Within rev-vdW-DF2, the band of the Si-H stretch of SiH bonded to three Si (one mode per cell) at the reacting site after the step NH3(g) → NH2* + H* (at the two atoms of one dimer (bare Si and bare Si)) on clean Si(001)-2×1 (2.4 nm² cell) (remark: the product may have lower forms) is found to have an avg. bond length (stretching bonds) of 1.506 Å.
Within transition-state theory on optB88-vdW//r2SCAN+rVV10, the reaction Ru(cymene)(chd) → C16H21Ru* + H* (by C-H scission; Ru(cymene)(chd) = (1,3-cyclohexadiene)(p-cymene)ruthenium) at a full inhibitor layer of bis(dimethylamino)dimethylsilane (bound by SiMe2(NMe2)2 → SiC6H17N2* + ½ H2; 1.9 per nm²) on pristine Ru(0001) (surface cell area 1.57 nm², p = 10 Pa) (remark: not checked against measurements; an unconfirmed saddle; assumes that the H is carried off; the inhibitors move aside, over an unknown barrier; with estimated vibrations) is found to have a log10 of the net rate per site in s⁻¹ at 150 °C, ignoring competing reactions of -15.8, a log10 of the net rate per site in s⁻¹ at 250 °C, ignoring competing reactions of -13.3 and a log10 of the net rate per site in s⁻¹ at 350 °C, ignoring competing reactions of -11.6.
Within LDA on r2SCAN geometries, shear displacement by [100] across the (011) plane in MoSi2 (moly disilicide) (I4/mmm, #139) (interplanar spacing at the slip plane 0.98 Å, 2% biaxial compressive strain in the slip plane) (remark: not checked against measurements) is found to have an unstable stacking-fault energy, relaxed only along the normal of 2236 mJ/m².
Within HSE06-D3(BJ)//r2SCAN+rVV10, the reaction In(HCOO)3* + 3 H* (on O) → In vacancy holding 3 H + In(HCOO)3(g) at a top In atom (originally bonded to 5 O) on bare (111) facet of bixbyite-structured In2O3 (1.78 nm² surface cell) (remark: not checked against measurements; a state may be metastable; the last uptake includes an O atom's return to its site) is found to have an energy cost of releasing the etch product from the surface into the gas phase of 3.76 eV.
Within CCSD(T)//ωB97X-D3(BJ), dissociative electron ionisation of an isolated CF3CH2CH3 molecule into CF3⁺, neutral C2H5 and 2 outgoing electrons (parent molecule: 1,1,1-trifluoropropane) is found to have a thermodynamic energy threshold E_thr at 0 K of 13.38 eV.
Within scalar-relativistic LDA, an isolated pair of neutral Zn and Xe atoms (lowest electronic state found, relative to the separate atoms) (remark: not checked against measurements) is found to have an interatomic potential energy U(r) at r = 2.2 Å of 2.129 eV, an interatomic potential energy U(r) at r = 2.4 Å of 1.112 eV, an interatomic potential energy U(r) at r = 2.6 Å of 0.555 eV, an interatomic potential energy U(r) at r = 2.8 Å of 0.246 eV, an interatomic potential energy U(r) at r = 3 Å of 0.078 eV and an interatomic potential energy U(r) at r = 3.25 Å of -0.021 eV.
P_Ga in zinc blende gallium monoarsenide (F-43m, #216) (overall spin moment 0 μB when the defect charge is +2, 1 μB when it is +1) was studied in DD-r2SCAN (remark: such barriers missed their lab check, and real ones can be far lower), where its Marcus barrier for conduction-band electron capture by the +2 charge state equals 0.32 eV, its classical hole capture barrier at charge +1 from the configuration coordinate diagram equals 0.29 eV and its Marcus barrier height for hole trapping at the defect with charge +1 equals 0.26 eV.
Within rev-vdW-DF2, the reaction Mo((CH3)3CNH)((CH3)3CN)(NH3)* → Mo((CH3)3CN)2(NH3)* + H* on Mo/N-terminated β-Mo2N(001) (remark: this method missed its lab check; the program warned about an electronic state; the barrier may be too low, as DFT didn't follow the whole path) is found to have an activation energy (Ea) relative to the adsorbed reactant state of 0.97 eV.
Within DFT-PBEsol, polar orthorhombic (Pca21) ZrO2 with Te on 6.25% of the cation sites (stress-free, one quasi-random Zr30Te2O64 cell, uniform polarization reversal with the polar and spacer layers swapping roles) (remark: not checked against measurements; the saddle didn't fully converge; the band's highest image may be no saddle; another path to the same state is lower) is found to have a ΔEsw (switching barrier) of 110.1 meV per formula unit.
Ge_i in HfZrO4 (hafnium zirconate) (Pc, #7) (alloy with ordered site occupancies, in the most stable geometry found along its diffusion pathway) was studied in DFT-r2SCAN (remark: a rival form or path lies close; not checked against measurements), where its relaxation volume ΔV_rel of the 0 charge state equals 15.6 Å3.
A Zn atom (bonded to 4 O at 1.87 to 2.12 Å) in low-density amorphous InGaZnO4 (5.53 g/cm³) (sample 5, generated by quenching, no defect introduced) was studied in r2SCAN with semicore states (remark: such values missed their lab check; a learned potential made the glass), where its nuclear quadrupole coupling constant C_Q of ⁶⁷Zn equals -25.0 MHz.
the aqueous cleavage of the Si-O bond of Si(OH)3-OSi(OH)3 (a cluster model of SiO2) by HF2⁻ (3 further explicit waters, etchant at 1 mol/L, associative path) was studied in DLPNO-CCSD(T)/CBS//B3LYP-D4 plus ωB97M-V/SMD solvation (remark: this method missed its lab check), where its Gibbs energy of activation at 25 °C taken as the largest increase from the reactants or any preceding minimum equals 51.6 kJ mol⁻¹ and its log10 k (Eyring, per bond, k in s⁻¹, 25 °C, 1 M etchant) equals 3.8.
Within DFT-HSE06, Au_C in 4H-carborundum (at the 2b Wyckoff position with 4 Si nearest neighbours, average distance 1.88 Å) is found to have a shortest Au–Si bond length, q = 0 of 2.23 Å, a magnitude of the Au displacement from its lattice site for defect charge 0 of 0.13 Å, a shortest Au–Si bond length, q = -1 of 2.22 Å and a magnitude of the Au displacement from its lattice site for defect charge -1 of 0.11 Å.
Within r2SCAN-D4//ωB97X-D3(BJ), the gas-phase ion-pair formation e⁻ + IrO → Ir⁺ + O⁻ + e⁻ (remark: not checked against measurements; a ground state's spin is unsure) is found to have a thermodynamic energy threshold E_thr at 0 K of 12.29 eV.
fcc Al(111) dosed at random with O to 16.3 atoms/nm² and then annealed (mean of 2 realizations, slab cross-section 111 Å²) was studied in PBEsol + Boltzmann transport (remark: the same calculation in r2SCAN missed its lab check), where its complement of the specularity parameter, 1 - p (0 for specular scattering) equals 0.831 and its (ρ_film − ρ0)·t/2 for a thick film with two identical surfaces equals 7.42 μΩ cm nm.
Within PBEsol ΔSCF on HSE06 geometries, an O atom (bonded to 2 Si at 1.68 to 1.70 Å and 1 Hf at 2.38 Å; 1.6 Å into the amorphous SiO2 from the SiO2/HfO2 interface nearest the channel's lower face) in a stack of HfO2/SiO2 on Si(001) (model 2) (remark: atoms' shifts narrowly missed their lab check; one small model of the interface) is found to have an O 1s core-electron binding-energy shift ΔEb against the interior average of the amorphous SiO2 on the top face of the channel of 0.59 eV, an O 1s core-level shift in the initial-state approximation, relative to the average for atoms inside the amorphous SiO2 covering the top face of the channel of 0.79 eV and an O 1s BE shift due to final-state effects, relative to the average line inside the amorphous SiO2 layer on the upper side of the channel of -0.20 eV.
the gas-phase reaction PbH2 → PbH + H was studied in a collision-limit estimate on CCSD(T)//PBE0-D3(BJ) (remark: not checked against measurements; spin-orbit coupling is treated only roughly), where its log10 k∞ (s⁻¹), upper bound, 200 °C equals -7.5, its log10 k∞ (s⁻¹), upper bound, 300 °C equals -3.4 and its log10 k∞ (s⁻¹), upper bound, 400 °C equals -0.6.
Within scalar-relativistic CCSD(T), a two-atom system of uncharged Cd and La in free space (pair energy minus the sum of the isolated-atom energies, lowest state found) (remark: not checked against measurements; less sure, as one determinant describes the pair poorly) is found to have an interatomic potential energy U(r) at r = 2.2 Å of 3.606 eV.
the gas-phase dissociation SnCl(OEt) → Sn(OEt) + Cl was studied in ωB97M-V//ωB97X-D3(BJ) (remark: not checked against measurements), where its bond dissociation energy at 0 K equals 4.19 eV.
An O atom (bonded to 2 In and 2 Zn; 3.25 Å from the defect) at an O vacancy (charge 0; the missing O was bonded to 3 In and 1 Zn; nearest metals Zn at 1.6 Å, In at 2.0 Å, In at 2.2 Å, In at 2.4 Å and In at 3.6 Å) in non-crystalline In–Ga–Zn oxide with [In]:[Ga]:[Zn] = 5:1:3 was studied in LAK on r2SCAN geometries (remark: such values missed their lab check; a learned potential made the glass; it may ionize in a larger cell), where its ¹⁷O QCC (C_Q) equals 2.55 MHz.
C_Ge–F_i in diamond-cubic germanium (at the measured lattice, charge +1, atom: Ge with 1 F at 1.88 Å, 1 C at 2.03 Å and 2 Ge at 2.49 Å, 1.9 Å from the defect) was studied in r2SCAN ΔSCF (remark: such values missed their lab check; one k-point can split like atoms by about 0.3 eV), where its Ge 2p core-level binding energy shift from the defect-free crystal equals 1.30 eV, its initial-state Ge 2p binding-energy shift with respect to the pristine crystal equals 1.06 eV and its final-state contribution to the Ge 2p core-level shift relative to the perfect crystal equals 0.24 eV.
Cu_i in baddeleyite-type hafnium(IV) oxide (overall spin moment 1 μB when the defect charge is 0, 0 μB when it is -1) was studied in DFT-HSE06 (remark: one charge is never the lowest (negative U); the host also self-traps holes; such values missed their lab check), where its luminescence band width at 0 K for capture of a hole by the defect with charge -1 equals 0.50 eV.
oxygen vacancy near the Al2O3/Al0.25Ga0.75N(0001) interface (depth 1.1 Å in a-Al2O3 from interface 2 with the N face (000-1) of Al0.25Ga0.75N, site with 3 Al neighbours) was studied in TASK (remark: one site in one model; a nearby site is lower; a lower state of another sort isn't counted; the defect moves or rebonds away from this site; a lower structure may be missing; the same calculation in HSE06 missed its lab check), where its effective correlation energy U for defect charge q = +1 equals -0.06 eV.
The etch step (*N)2SiF2 + HCOOH(g) → (*N)SiF2(OCHO) + *NH (HCOOH breaking the Si-N back bond; once the site has reacted with 1 HF; the site also has a dative bond to *NH2) on NH2/NH-terminated β-Si3N4(0001) (6.0 NH2/nm², 6.0 NH/nm²) (1.50 nm² surface cell) was studied in r2SCAN+rVV10 (remark: charges from the smooth valence density), where its Σq_Bader (gas-derived atoms, TS) equals -0.13 e.